First-principles data

GFN1-xTB (tight binding) gives GaAl2In3P6 (Cm) a bulk modulus K of 71 GPa.
hybrid DFT (HSE06) predicts that the (100) Zn2Pd5Mg surface (I4/mmm) (6.1 Å thick layer) (remark: doubtful: it includes the strain energy of another functional's geometry) has a surface energy of 1.38 J/m^2.
DFT (PBEsol) predicts that the (110) NiFe3Mn surface (I4mm) (3.9 Å thick layer) (remark: doubtful) has a magnetic moment per atom of 1.27 μB per atom.
MS-B86bl predicts that Pb_Pd in NiPdGe (P4/nmm) (site fraction 1/8) (remark: doubtful: it includes the strain energy of another functional's geometry) has an energy of substitution of 3.57 eV.
DFT (PBEsol) predicts that the (110) CeYbSe3 surface (Cmcm) (7.6 Å thick layer) has an ionization energy of 4.66 eV.
DFT (PBEsol) gives Al4GaInP6 (P3m1) a calculated maximum bandgap in the neighbourhood of the Fermi energy of 1.012 eV and a calculated energy gap between occupied and unoccupied states of 1.012 eV.
DFT (PBEsol) gives AgSbO2 (P2_1/m) a calculated Eg of 1.23 eV.
hybrid DFT (HSE06) predicts that Nb_Si in orthorhombic zinc silicon nitride (site fraction 1/8) has a lattice parameter a of 5.341 Å, a b-axis lattice constant of 6.291 Å, a length of lattice vector c of 5.069 Å, an average distance from the dopant site to its 4 nearest neighbors of 1.983 Å and a change in average atomic volume of 3.385 %.
DFT (r2SCAN) gives the (001) surface of AuSnSb (P213) (6.6 Å film) (remark: doubtful: the cells may differ in a second way, such as a distortion that only some of them made, so their differences needn't come from the stated change) a work function φ of 4.38 eV.
r²SCAN+D3(BJ)-ATM predicts that the (001) surface of SrTeO4 (Pbcn) (7.6 Å film) has an E_vac − E_CBM of 4.08 eV.
HSE06+D3(BJ) gives H_i⁰ in WSTe (P-6m2) (24-atom supercell) a calculated energy gap between occupied and unoccupied states of 0.000 eV.
PBEsol+U predicts that Cs2LiMnH6 (P-3m1) has a largest single-site spin moment (m_max) of 2.707 μ_B.